First-principles data

## indium gallium oxide (amorphous, 2 In per 1 Ga), O atom (bonded to 2 In and 1 Ga; 3.79 Å from the defect) at interstitial H (charge +1; as a hydroxyl; nearest metals In at 2.5 Å, In at 2.7 Å, In at 2.7 Å, In at 2.8 Å and In at 2.9 Å)
DFT (r2SCAN) results
remark: such values missed their lab check; a learned potential made the glass
C_Q(¹⁷O): 5.44 MHz
electric field gradient asymmetry parameter: 0.68